Simulation summary

CuPN2 (space group I-42d)
functional: GLLB-SC
harmonic mean of the directional hole effective masses: 1.645 m_0

AgHgPTe4 (space group Pc, No. 7)
functional: LDA
harmonic mean of the directional hole effective masses: 0.129 m_0

Mg6PbO8 (space group Fm-3m, No. 225)
functional: TASK
remark: doubtful
harmonic mean of the directional hole effective masses: 1.598 m_0

Mg2Cd2BeSe5 (space group Imm2, No. 44)
functional: r²SCAN
harmonic mean of the directional hole effective masses: 0.682 m_0

Cu2CdSiSSe3 (space group Cm)
functional: EV93
harmonic mean of the directional hole effective masses: 0.465 m_0

Al6PSb5 (space group Pmm2)
functional: PBEsol
harmonic mean of the directional hole effective masses: 0.279 m_0
Hill-averaged shear modulus GH: 30.97 GPa
Young's modulus E in the Hill approximation: 78.80 GPa
Hill-averaged Poisson ratio: 0.272
estimated Vickers hardness (empirical correlation): 4.677 GPa

Cu2CdTiS2Se2 (space group C2, No. 5)
functional: PBEsol
remark: doubtful
harmonic mean of the directional hole effective masses: 0.759 m_0

TiPb2O6 (space group P-31m, No. 162)
functional: TM
harmonic mean of the directional hole effective masses: 0.654 m_0

LaYMo2N6 (space group Amm2, No. 38)
functional: PBEsol
harmonic mean of the directional hole effective masses: 1.204 m_0
Hill-averaged shear modulus GH: 63.28 GPa
Young's modulus E in the Hill approximation: 165.5 GPa
Hill-averaged Poisson ratio: 0.307
vL (polycrystal): 6.181 km/s

Be2Mg2STe3 (space group Pmm2, No. 25)
functional: BLYP+D4
harmonic mean of the directional hole effective masses: 0.431 m_0
Hill-averaged shear modulus GH: 22.92 GPa
Young's modulus E in the Hill approximation: 60.07 GPa
Hill-averaged Poisson ratio: 0.311
vL (polycrystal): 4.528 km/s

Rb4ZnSb2 (space group R-3m)
functional: r²SCAN
harmonic mean of the directional hole effective masses: 1.981 m_0

FrCs3Cl4 (space group Cmmm, No. 65)
functional: HSE06
remark: doubtful
harmonic mean of the directional hole effective masses: 1.831 m_0